First-principles data

At the r2SCAN+rVV10 level, rhombohedral Sn₂SbTe (space group #166) shows a mean Bader charge (Sn) of 0.52 e, a mean Bader charge (Sb) of -0.47 e and a mean Bader charge (Te) of -0.57 e.

At the r2SCAN level, monoclinic Na₃NbO₄ (space group #13) shows a mean Bader charge (Na) of 0.87 e, a mean Bader charge (Nb) of 2.79 e and a mean Bader charge (O) of -1.35 e.

According to r2SCAN, Ti2Ni12P7 (space group P-6) has a mean Bader charge (Ti) of 1.50 e, a mean Bader charge (Ni) of 0.12 e and a mean Bader charge (P) of -0.64 e.

According to r2SCAN+U+rVV10, monoclinic Mn₂VCl₆ (space group #12) has a mean Bader charge (Mn) of 1.45 e, a mean Bader charge (V) of 1.44 e and a mean Bader charge (Cl) of -0.72 e.

At the r2SCAN+rVV10 level, ScPaCl6 (space group C2/m) shows a mean Bader charge (Sc) of 1.83 e, a mean Bader charge (Pa) of 2.36 e and a mean Bader charge (Cl) of -0.70 e.

At the r2SCAN level, tetragonal BaCu₉Si₄ (space group #140) shows a mean Bader charge (Ba) of 1.22 e, a mean Bader charge (Cu) of -0.09 e and a mean Bader charge (Si) of -0.10 e.

According to r2SCAN, tetragonal CrPd₁₄Ga (space group #123) has a mean Bader charge (Cr) of 1.05 e, a mean Bader charge (Pd) of -0.13 e and a mean Bader charge (Ga) of 0.74 e.

According to r2SCAN+rVV10, rhombohedral AsP (space group #166) has a mean Bader charge (As) of 0.13 e and a mean Bader charge (P) of -0.13 e.